Simulation summary

With r2SCAN+U, we obtain for MoVSc2O6 (No. 146) a F_vib(50 K) of 68 meV per atom, a F_vib(100 K) of 67 meV per atom, a F_vib(200 K) of 61 meV per atom, a F_vib(298 K) of 47 meV per atom, a F_vib(600 K) of -30 meV per atom and a F_vib(1000 K) of -188 meV per atom. With r2SCAN meta-GGA, we obtain for Ni4Zr3Sb2As2 (No. 121) a F_vib(50 K) of 33 meV per atom, a F_vib(100 K) of 30 meV per atom, a F_vib(200 K) of 13 meV per atom, a F_vib(298 K) of -14 meV per atom, a F_vib(600 K) of -140 meV per atom and a F_vib(1000 K) of -367 meV per atom. Calculations on MoWTeSe3 (No. 187) with r2SCAN+rVV10 yield a F_vib(50 K) of 34 meV per atom, a F_vib(100 K) of 31 meV per atom, a F_vib(200 K) of 14 meV per atom, a F_vib(298 K) of -14 meV per atom, a F_vib(600 K) of -141 meV per atom and a F_vib(1000 K) of -368 meV per atom. With r2SCAN+rVV10, we obtain for CuO2F (No. 20) a F_vib(50 K) of 70 meV per atom, a F_vib(100 K) of 69 meV per atom, a F_vib(200 K) of 60 meV per atom, a F_vib(298 K) of 43 meV per atom, a F_vib(600 K) of -44 meV per atom and a F_vib(1000 K) of -214 meV per atom.